We ran HSE06 + transition-state theory with a kT/h prefactor on a normal Si–N bond at the polar-face nitrided SiO₂/4H-SiC interfaces (0.3 Å into the amorphous SiO2 from interface 1, the Si face, (0001), of 4H-SiC against nitrided SiO2, total charge 0, reaction: Si-N + NH3 → Si-NH2 + H-N) (remark: one path at one site in one model; more than one step, with one saddle converged; not checked against measurements) and found that its lg(kf/s⁻¹), ZPE-corrected, at 125 °C is -26.1, its lg(kf/s⁻¹), ZPE-corrected, at 400 °C is -9.9, its log10(k_rev/s⁻¹) with zero-point energy correction at 125 °C is 2.2 and its log10(k_rev/s⁻¹) with zero-point energy correction at 400 °C is 6.8.
When the complex formed by C substituting for O and S substituting for O (CO–SO) in monoclinic Ga₂O₃ (charge +1, spin 1/2, on the O site with 3 Ga at a mean 1.91 Å and the O site with 3 Ga at a mean 1.91 Å, about C1 symmetry, nucleus: S with 1 C at 1.75 Å and 2 Ga at 2.23 to 2.35 Å, part of the defect, 1.75 Å from the atom with the most spin) is calculated with DD-PBE0 on HSE06 geometries (remark: this charge is never the stable one; the isotropic part lacks core polarization), the ³³S Fermi contact hyperfine coupling is -1.72 MHz and the ³³S anisotropic hf interaction constant b (A_parallel = a_iso + 2b) is 11.1 MHz.
When diffusion of the Al vacancy along the coincidence interface of NiAl(110) with N-terminated wurtzite AlN(000-1) (matched at 8:11 surface cells, rotated by 12.4°, AlN strained by 3.7% and -2.7%) is calculated with DFT (r2SCAN) (remark: this method missed its lab check; an idealized interface), the segregation energy of the defect from the NiAl lattice interior (negative = trapped at the boundary) is -1.65 eV.
When Co at an interstitial site (Coᵢ) in α-Al₂O₃ (charge +1, spin 1, about S6 symmetry, nucleus: O with 4 Al at 1.85 to 1.98 Å, 4.64 Å from the atom with the most spin, mean of 6 alike) is calculated with hybrid DFT (HSE06), the ¹⁷O Fermi contact term is -0.66 MHz, the electron–nuclear dipolar coupling constant T for ¹⁷O (A∥ = A_iso + 2T) is -0.17 MHz, the eQV_zz/h at the ¹⁷O nucleus is 2.38 MHz, the η_EFG is 0.54, the Voronoi spin population of the atom is 0.001 electrons and the spin-up minus spin-down p occupation in the atom's PAW sphere is 0.001 electrons.
We ran DFT (r2SCAN) on the complex formed by Se substituting for P and H at an interstitial site (Se_{P}–Hᵢ) in InP (lowest-energy structure taken separately for each charge) and found that its lowest principal elastic dipole moment at charge 0 (positive sign: defect expands the lattice) is 4.3 eV, its second-largest principal component of the elastic dipole tensor for charge state 0 (positive if the defect expands the lattice) is 4.3 eV and its highest principal component of the elastic dipole tensor, P_max (charge state 0, positive for expansion of the host) is 4.6 eV.
When an F atom (bonded to C; F-C 1.37 Å; one of 4 alike) of intact adsorbed hexafluorobutadiene on GaN(101̄0) (clean surface) (coverage 1.01 × 10¹⁴ cm⁻²) is calculated with HSE06 ΔSCF on r2SCAN+rVV10 geometries (remark: not checked against measurements), the ΔEB(F 1s) relative to gas-phase C₄F₆, F bonded to C at 1.31 Å is -3.74 eV.
We ran CCSD(T) with measured sublimation enthalpies on the reaction W(C6H6)2(g) + 15/2 O2(g) → W(s) + C6H6(g) + 6 CO2(g) + 3 H2O(g) and found that its reaction enthalpy at 298 K is -34.94 eV.
We ran DD-PBE0 on HSE06 geometries on the complex formed by substitutional Bi and N at an interstitial site (Bi_{Si}–Nᵢ) in Si (charge +1, spin 1/2, about Cs symmetry, nucleus: N with 3 Si at 1.73 to 1.76 Å, part of the defect, 1.73 Å from the atom with the most spin) (remark: sensitive to the k-mesh) and found that its ¹⁴N NQCC is -2.33 MHz and its Voronoi spin population of the atom is 0.026 electrons.